compound & space group & method & remark & energy of mixing from CoPd2Ni and PtPd2Ni in the R3m structure [meV/atom] \\
\hline
rhombohedral Ni$_{2}$Pd$_{4}$PtCo & R3m, rhombohedral & EAM (force field) & doubtful: the cell and its end members may not have kept one structure & -3.920 \\